Calculations on hexagonal SnSiC<sub>2</sub> (space group P6<sub>3</sub>mc) (uniaxial strain ε = +0.75% along [11-20]) with HSE06@PBE yield a calculated band-gap energy of 2.4 eV. With GGA-PBEsol, we obtain for trigonal ZrV<sub>5</sub>CN<sub>5</sub> (space group P3m1) (with the lattice vectors of ZrNb<sub>5</sub>CN<sub>5</sub>) an electronic density of states near the Fermi level (within about 0.4 eV) of 0.589 states/eV per atom. With GGA-PBEsol, we obtain for monoclinic AlWMo<sub>2</sub> (space group P2/m) (-1.6% isotropic strain within the (100) plane) an electronic density of states near the Fermi level (within about 0.2 eV) of 0.722 states/eV per atom, an average band velocity magnitude at E<sub>F</sub> of 4.027 10⁵ m/s, an elastic strain energy of 11.28 meV atom⁻¹ and an average in-plane normal stress (+ tensile, − compressive) of -7.358 GPa. Calculations on tetragonal Lu<sub>2</sub>Fe<sub>2</sub>In (space group P4/mbm) with GGA-PBE yield a heat of formation of -0.2 eV/atom. Calculations on rhombohedral Na<sub>2</sub>HCl (space group R-3m) with SevenNet-l3i5 (machine-learned potential) yield a volume of 19 A^3/atom. With SevenNet-0 (machine-learned potential), we obtain for Ca2LaTaO6 (space group Pmm2) a volume of 18 A^3/atom. Calculations on high tridymite (silicon dioxide) (-0.8% isotropic strain within the (10-10) plane) with PBE+D3(BJ) yield an electron effective mass of 0.60 m_0. In the lab, SiO2 (amorphous) shows an electron mass of 0.5 m_e (film, tunnelling effective mass, thermally grown thin oxide, Fowler-Nordheim tunnelling). Calculations on FeB-type lanthanum monosilicide (space group Pnma) (at 2 GPa) with PBE+D4 yield an electronic density of states near the Fermi level (within about 0.2 eV) of 0.817 states/eV per atom. Calculations on orthorhombic iron(III) antimonate (FeSbO<sub>4</sub>) (space group Cmmm) with GGA-PBEsol yield a magnetization M of 0.0 μ_B/atom. With DFT-LDA, we obtain for monoclinic VBrCl (space group Cm) (at 1 GPa) a magnetization M of 0.0 μ_B/atom. With r²SCAN, we obtain for rhombohedral CuBiF<sub>4</sub> (space group R-3m) (at 5 GPa) (remark: doubtful) a direction-averaged hole mass m<sub>h</sub> (harmonic mean) of 5.904 m_0. With GGA-PBE, we obtain for tetragonal TaW<sub>2</sub> (space group I4/mmm) a heat of formation of -0.1 eV/atom. With DFT-LDA, we obtain for orthorhombic PbGe<sub>3</sub> (space group Cmcm) a volume of 27 A^3/atom. Calculations on tetragonal YSc<sub>2</sub>N<sub>3</sub> (space group I4/mmm) (+0.8% isotropic strain within the (001) plane) with HSEsol yield a calculated band-gap energy of 0.9 eV. With GGA-PBEsol, we obtain for Li3Cu4NbO8 (space group C2/m) (-2.4% uniaxial strain along [001]) an electronic density of states near the Fermi level (within about 0.4 eV) of 0.248 states/eV per atom, a spin polarization near the Fermi level of -1.18 %, a highest spin magnetic moment among all atomic sites of 0.532 μ_B, an elastic strain energy of 2.960 meV atom⁻¹ and a longitudinal stress in uniaxial tension (+) or compression (−) of -4.036 GPa. With GGA-PBEsol, we obtain for pyrite-type CdSe2 (space group Pa-3) (+1% biaxial strain in the (001) plane) an electron effective mass of 0.39 m_0.